cubic InN₄Sc₃ (Pm3̄m, #221)
functional: PET-OMAD-S (machine-learned potential)
volume per atom: 11.5 A^3/atom

Sn7ZnO8 (Pmm2)
functional: r2SCAN+D3(BJ)
E_f: -1.39 eV per atom

YRe2 (P63/mmc), (10-10) surface, 9.4 Å film
functional: DFT (PBE)
DOS within ~0.2 eV of EF: 0.640 states/eV per atom

monoclinic C₄GeSi₃Sn₂ (Cm, #8)
functional: DFT (r2SCAN)
lattice constant a: 5.926 Å
unit cell dimension b: 3.426 Å
cell length c: 14.43 Å

tetragonal O₆SnSr₂Zr (P4/mbm, #127), (100) slab, 11.6 Å film
functional: rev-vdW-DF2
EA: 4.16 eV

orthorhombic tridymite (SiO2) (C2221), (110) surface, 4.4 Å film
functional: HSE06@PBE
calculated band gap: 7.28 eV
expt.: bulk SiO2 (amorphous, fused silica): band gap = 9.0 eV (298 K)

monoclinic Bi₂P₂STe₂ (P2/m, #10)
functional: AM05
DOS within ~0.4 eV of EF: 0.364 states/eV per atom

PtTe (R-3m), (11-20) surface, 5.9 Å film
functional: DFT (PBE)
surface energy γ: 0.88 J m⁻²